Computed values

r2SCAN run on a-InZnO (In:Zn = 1:1), In atom (with a share of the trapped electrons; neighbours O at 2.08, 2.11, 2.45 and 2.55 Å; nearest metal Zn at 2.55 Å; 1.84 Å from the defect) at an O vacancy (charge 0; the missing O was bonded to 1 In and 2 Zn; nearest metals Zn at 1.7 Å, In at 1.8 Å, Zn at 2.3 Å, Zn at 3.4 Å and Zn at 3.5 Å) (remark: a learned potential made the glass; the structure isn't a minimum in HSE06) finished: sphere-projected s population difference for the same atom (defective minus defect-free) = 0.15
r2SCAN run on In-Ga-Zn oxide (amorphous, 1:4:1 metal atomic ratio), Zn atom (with a share of the trapped electrons; neighbours O at 2.00, 2.00, 2.23 and 2.39 Å; nearest metal Ga at 2.33 Å; 2.39 Å from the defect) at interstitial H (charge -1; as a hydroxyl; nearest metals Zn at 2.4 Å, Ga at 2.5 Å, Zn at 2.6 Å, Ga at 2.6 Å and In at 3.1 Å) (remark: a learned potential made the glass; metals trap two of the electrons, and in HSE06 such forms are almost never as stable as charge +1; includes a lasting rearrangement of the glass) finished: sphere-projected s population difference for the same atom (defective minus defect-free) = 0.07
r2SCAN run on In-Ga-Zn oxide (amorphous, 2:1:1 metal atomic ratio), Ga atom (with a share of the trapped electrons; neighbours O at 1.88, 1.91 and 2.06 Å; nearest metal In at 2.65 Å; 1.59 Å from the defect) at an O vacancy with one H 2.9 Å away (charge -1; as H on metal; the missing O was bonded to 2 In, 1 Ga and 1 Zn; the metals nearest to the vacant site are Ga at 1.6 Å, In at 1.9 Å, Zn at 2.3 Å, In at 2.3 Å and Zn at 3.0 Å) (remark: a learned potential made the glass; it may ionize in a larger cell; metals trap two of the electrons, and in HSE06 such forms are almost never as stable as charge +1) finished: sphere-projected s population difference for the same atom (defective minus defect-free) = 0.13
r2SCAN run on low-density non-crystalline InGaZnO4 (mass density 4.75 g/cm³), In atom (with a share of the trapped electrons; neighbours O at 2.11, 2.13 and 2.13 Å; nearest metal Ga at 2.63 Å; 1.46 Å from the defect) at an O vacancy (charge 0; the missing O was bonded to 2 In and 1 Ga; nearest metals In at 1.5 Å, Ga at 1.7 Å, Zn at 2.5 Å, In at 2.7 Å and Ga at 3.0 Å) (remark: a learned potential made the glass; includes a lasting rearrangement of the glass) finished: sphere-projected s population difference for the same atom (defective minus defect-free) = 0.15
r2SCAN run on a-GaZnO (Ga:Zn = 1:1), Ga atom (with a share of the trapped electrons; neighbours O at 1.84 and 1.84 Å; H at 1.79 Å; nearest metal Ga at 2.31 Å; 1.44 Å from the defect) at an O vacancy holding one H (charge -1; as H on metal; the missing O was bonded to 2 Ga and 1 Zn; nearest metals Ga at 1.4 Å, Ga at 2.0 Å, Zn at 2.0 Å, Ga at 3.3 Å and Ga at 3.5 Å) (remark: a learned potential made the glass; metals trap two of the electrons; includes a lasting rearrangement of the glass) finished: sphere-projected s population difference for the same atom (defective minus defect-free) = 0.12
r2SCAN run on In-Ga-Zn oxide (amorphous, 2:3:1 metal atomic ratio), Ga atom (with a share of the trapped electrons; neighbours O at 1.87, 1.89 and 1.93 Å; nearest metal In at 2.69 Å; 1.6 Å from the defect) at an O vacancy (charge 0; the missing O was bonded to 1 In and 2 Ga; nearest metals Ga at 1.6 Å, In at 1.7 Å, Ga at 2.8 Å, Ga at 3.2 Å and Ga at 3.6 Å) (remark: a learned potential made the glass; includes a lasting rearrangement of the glass) finished: sphere-projected s population difference for the same atom (defective minus defect-free) = 0.09
r2SCAN run on a-InGaO (In:Ga = 3:1), In atom (with a share of the trapped electrons; neighbours O at 2.07, 2.22 and 2.33 Å; nearest metal In at 3.06 Å; 4.11 Å from the defect) at interstitial H (charge -1; as a hydroxyl; nearest metals In at 2.3 Å, In at 2.4 Å, In at 2.7 Å, In at 2.9 Å and In at 2.9 Å) (remark: a learned potential made the glass; metals trap two of the electrons, and in HSE06 such forms are almost never as stable as charge +1) finished: sphere-projected s population difference for the same atom (defective minus defect-free) = 0.15
r2SCAN run on a-InZnO (In:Zn = 2:1), In atom (with a share of the trapped electrons; neighbours O at 2.11, 2.12, 2.18 and 2.28 Å; nearest metal Zn at 3.07 Å; 2.79 Å from the defect) at interstitial H (charge -1; as a hydroxyl; nearest metals Zn at 2.4 Å, Zn at 2.7 Å, Zn at 2.7 Å, In at 2.8 Å and In at 2.9 Å) (remark: a learned potential made the glass; it may ionize in a larger cell; metals trap two of the electrons, and in HSE06 such forms are almost never as stable as charge +1; includes a lasting rearrangement of the glass) finished: sphere-projected s population difference for the same atom (defective minus defect-free) = 0.05
r2SCAN run on amorphous In-Zn oxide (In:Zn = 1:5), Zn atom (with a share of the trapped electrons; neighbours O at 1.95, 2.02 and 2.02 Å; nearest metal In at 2.55 Å; 4.16 Å from the defect) at interstitial H (charge -1; as a hydroxyl; nearest metals Zn at 2.4 Å, Zn at 2.4 Å, Zn at 2.7 Å, Zn at 2.7 Å and Zn at 3.0 Å) (remark: a learned potential made the glass; it may ionize in a larger cell; metals trap two of the electrons, and in HSE06 such forms are almost never as stable as charge +1; includes a lasting rearrangement of the glass) finished: sphere-projected s population difference for the same atom (defective minus defect-free) = 0.06
r2SCAN run on In-Ga-Zn oxide (amorphous, 1:3:2 metal atomic ratio), Ga atom (with a share of the trapped electrons; neighbours O at 1.83, 2.02 and 2.05 Å; nearest metal Zn at 2.37 Å; 1.56 Å from the defect) at an O vacancy holding one H (charge -1; as H on metal; the missing O was bonded to 2 Ga and 1 Zn; nearest metals Ga at 1.6 Å, Zn at 1.7 Å, Ga at 1.9 Å, Ga at 2.9 Å and Zn at 3.4 Å) (remark: a learned potential made the glass; it may ionize in a larger cell; metals trap two of the electrons, and in HSE06 such forms are almost never as stable as charge +1) finished: sphere-projected s population difference for the same atom (defective minus defect-free) = 0.16
r2SCAN run on In-Ga-Zn oxide (amorphous, 5:1:6 metal atomic ratio), Ga atom (with a share of the trapped electrons; neighbours O at 1.84, 1.86 and 1.94 Å; nearest metal Zn at 2.65 Å; 1.41 Å from the defect) at an O vacancy (charge 0; the missing O was bonded to 1 In, 1 Ga and 2 Zn; nearest metals Ga at 1.4 Å, Zn at 1.6 Å, Zn at 1.7 Å, In at 2.7 Å and Zn at 3.3 Å) (remark: a learned potential made the glass) finished: sphere-projected s population difference for the same atom (defective minus defect-free) = 0.06
r2SCAN run on amorphous In-Ga-Zn oxide (In:Ga:Zn = 1:1:2), In atom (with a share of the trapped electrons; neighbours O at 2.16, 2.18, 2.19 and 2.38 Å; nearest metal In at 2.86 Å; 2.07 Å from the defect) at an O vacancy with one H 3.1 Å away (charge -1; as H on metal; the missing O was bonded to 1 In, 1 Ga and 2 Zn; the metals nearest to the vacant site are In at 1.7 Å, In at 2.1 Å, Zn at 2.2 Å, Ga at 2.7 Å and Zn at 3.2 Å) (remark: a learned potential made the glass; metals trap two of the electrons, and in HSE06 such forms are almost never as stable as charge +1; includes a lasting rearrangement of the glass) finished: sphere-projected s population difference for the same atom (defective minus defect-free) = 0.10
r2SCAN run on amorphous Ga-Zn oxide (Ga:Zn = 5:1), Ga atom (with a share of the trapped electrons; neighbours O at 1.86, 1.93 and 1.93 Å; nearest metal Ga at 2.46 Å; 1.7 Å from the defect) at an O vacancy with one H 2.1 Å away (charge -1; as H on metal; the missing O was bonded to 3 Ga; the metals nearest to the vacant site are Ga at 1.5 Å, Ga at 1.7 Å, Ga at 2.5 Å, Ga at 3.5 Å and Zn at 3.5 Å) (remark: a learned potential made the glass; metals trap two of the electrons) finished: sphere-projected s population difference for the same atom (defective minus defect-free) = 0.10
r2SCAN run on a-GaZnO (Ga:Zn = 1:5), Zn atom (with a share of the trapped electrons; neighbours O at 1.92 and 1.95 Å; nearest metal Zn at 2.48 Å; 1.55 Å from the defect) at an O vacancy (charge 0; the missing O was bonded to 4 Zn; nearest metals Zn at 1.5 Å, Zn at 1.5 Å, Zn at 1.9 Å, Zn at 2.4 Å and Zn at 3.4 Å) (remark: a learned potential made the glass) finished: sphere-projected s population difference for the same atom (defective minus defect-free) = 0.05
r2SCAN run on amorphous Ga-Zn oxide (Ga:Zn = 2:1), Ga atom (with a share of the trapped electrons; neighbours O at 1.88, 1.89 and 2.01 Å; nearest metal Zn at 2.39 Å; 3.34 Å from the defect) at interstitial H (charge -1; as a hydroxyl; nearest metals Ga at 2.5 Å, Zn at 2.6 Å, Ga at 2.7 Å, Zn at 2.7 Å and Zn at 2.9 Å) (remark: a learned potential made the glass; metals trap two of the electrons; includes a lasting rearrangement of the glass) finished: sphere-projected s population difference for the same atom (defective minus defect-free) = 0.13
r2SCAN run on a-InGaO (In:Ga = 1:5), In atom (with a share of the trapped electrons; neighbours O at 2.19, 2.22, 2.32 and 2.33 Å; nearest metal Ga at 2.78 Å; 2.63 Å from the defect) at interstitial H (charge -1; as a hydroxyl; nearest metals Ga at 2.4 Å, In at 2.6 Å, Ga at 2.7 Å, Ga at 2.9 Å and Ga at 2.9 Å) (remark: a learned potential made the glass; metals trap two of the electrons, and in HSE06 such forms are almost never as stable as charge +1) finished: sphere-projected s population difference for the same atom (defective minus defect-free) = 0.20
r2SCAN run on In-Ga-Zn oxide (amorphous, 4:2:3 metal atomic ratio), In atom (with a share of the trapped electrons; neighbours O at 2.13, 2.23, 2.25 and 2.27 Å; nearest metal Zn at 2.78 Å; 1.54 Å from the defect) at an O vacancy with one H 2.2 Å away (charge -1; as H on metal; the missing O was bonded to 2 In and 2 Ga; the metals nearest to the vacant site are In at 1.5 Å, Zn at 1.7 Å, In at 2.3 Å, Ga at 2.8 Å and Ga at 3.7 Å) (remark: a learned potential made the glass; metals trap two of the electrons, and in HSE06 such forms are almost never as stable as charge +1) finished: sphere-projected s population difference for the same atom (defective minus defect-free) = 0.10
r2SCAN run on a-InGaO (In:Ga = 1:2), Ga atom (with a share of the trapped electrons; neighbours O at 1.85, 1.86 and 2.00 Å; nearest metal In at 2.79 Å; 1.47 Å from the defect) at an O vacancy (charge 0; the missing O was bonded to 2 In and 1 Ga; nearest metals Ga at 1.5 Å, In at 1.8 Å, In at 2.3 Å, Ga at 3.4 Å and Ga at 3.4 Å) (remark: a learned potential made the glass) finished: sphere-projected s population difference for the same atom (defective minus defect-free) = 0.08
r2SCAN run on In2O3 (amorphous), In atom (with a share of the trapped electrons; neighbours O at 2.09, 2.27, 2.30 and 2.61 Å; nearest metal In at 2.80 Å; 1.85 Å from the defect) at an O vacancy (charge 0; the missing O was bonded to 3 In; nearest metals In at 1.9 Å, In at 2.0 Å, In at 2.3 Å, In at 2.5 Å and In at 3.4 Å) (remark: a learned potential made the glass; it may ionize in a larger cell; includes a lasting rearrangement of the glass) finished: sphere-projected s population difference for the same atom (defective minus defect-free) = 0.17